Computed values

Within DFT-PBEsol, a neutral Ru vacancy (site 2 of 3) in Ru5CoAl6 [P4/mmm] (24-atom cell, from the pure elements) is found to have a formation enthalpy of 1.44 eV.
Within MS-B86bl, Ag3BiTe4 [#31] is found to have an electronic DOS in a window of about ±0.4 eV centered on the Fermi energy of 0.599 states/eV per atom.
Within BEEF-vdW, a tungsten atom occupying a niobium lattice site in η-Nb3Cr3C (site fraction 1/12) is found to have an electronic DOS in a window of about ±0.4 eV centered on the Fermi energy of 0.884 states/eV per atom.
Within DFT-HSE06, SrGaTaO5 [#15] is found to have a volume of 13.7 Å³/atom.
Within r2SCAN+D3(BJ), Ti2BrCl3I2 [Pm] (remark: doubtful: it includes the strain energy of another functional's geometry) is found to have a ΔHf of -1.63 eV/atom.
Sc substituting for Ti in TiGa6 [P63/mmc] (1 in 6) was studied in DFT (LDA), where its electronic DOS in a window of about ±0.4 eV centered on the Fermi energy equals 0.394 states/eV per atom.
Within DFT-r2SCAN, In substituting for Pd (next to 4 Cu, 7 Pd and 3 Ti) in TiPd7Cu4 [P-3m1] (14.3% In) is found to have an electronic DOS in a window of about ±0.4 eV centered on the Fermi energy of 0.496 states/eV per atom.
A neutral vacancy on the tantalum sublattice in Ta2NbFe9 [#166] (36-site supercell) was studied in DFT-r2SCAN, where its electronic DOS in a window of about ±0.4 eV centered on the Fermi energy equals 0.733 states/eV per atom, its spin polarisation near the Fermi level equals -9.55 %, its total magnetic moment per cell equals 54.84 μ_B and its highest spin magnetic moment among all atomic sites equals 2.576 μ_B.
Within DFT-r2SCAN, the (11-20) surface of SrIrZn2 [R-3m] (6.4 Å film) is found to have an electronic DOS in a window of about ±0.2 eV centered on the Fermi energy of 0.387 states/eV per atom.
Within PET-OMat-S (machine-learned potential), ordered Ba0.5Sr0.5IrRh2In4 [#10] is found to have an isotropic aggregate VS of 1.941 km/s and a Debye temperature from elastic wave velocities of 228.0 K.
MnNiSe2S2 [Cm] was studied in rev-vdW-DF2, where its calculated electronic band gap equals 0.00 eV.
Within DFT-PBEsol, a NaScS2(11-20) slab [#166] (5.6 Å thick layer) is found to have a VBM depth below vacuum of 4.74 eV.
An arsenic atom occupying a phosphorus lattice site in BaCu2P4 [#70] (site fraction 1/24) was studied in DFT-PBEsol, where its substitution energy E_sub equals 0.35 eV.
Within DFT-HSE06, a RhCu2Al3(11-20) slab [#164] (6.3 Å thick layer) (remark: doubtful: it includes the strain energy of another functional's geometry) is found to have a surface energy γ of 1.41 J m⁻².
Zr substituting for Sc (site 2 of 2) in Sc2CdSnO6 [R3] (1 in 8) was studied in DFT-PBEsol, where its substitution energy E_sub equals 1.08 eV.
A bismuth atom occupying a calcium lattice site in SrCa2As2 [#164] (site fraction 1/12) was studied in SCAN+rVV10 (remark: doubtful: it includes the strain energy of another functional's geometry), where its substitution energy E_sub equals 2.71 eV.
Within DFT-PBEsol, Sr substituting for Ba in NaBaNb2O6 [P4/mmm] (25% Sr) is found to have an electronic DOS in a window of about ±0.4 eV centered on the Fermi energy of 0.175 states/eV per atom.
Within PET-OMat-S (machine-learned potential), SrCa2Ga [#123] (remark: without LO-TO splitting) is found to have a highest optical phonon frequency at Γ of 160 cm-1.
an Y2HfO5(001) slab [#63] (5.4 Å thick layer) was studied in DFT-r2SCAN, where its surface energy γ equals 1.51 J m⁻².
Within DFT-PBEsol, ScZr2In3 [#65] is found to have an incompressibility of 93 GPa.
As substituting for Si in SrSi2 [P4332] (1 in 16) was studied in PET-OMat-S+D3(BJ) (machine-learned potential), where its substitution energy E_sub equals -0.11 eV.
PtPd3Te8 [#12] was studied in r2SCAN+D3(BJ), where its ΔHf equals -0.38 eV/atom.
a Ba4SbTe2Br(100) slab [#139] (3.4 Å thick layer) was studied in DFT-PBEsol, where its surface energy γ equals 0.36 J m⁻².
Within rev-vdW-DF2, a gold atom occupying a rhodium lattice site in VRh2Ga [#123] (site fraction 1/16) is found to have an electronic DOS in a window of about ±0.4 eV centered on the Fermi energy of 0.633 states/eV per atom.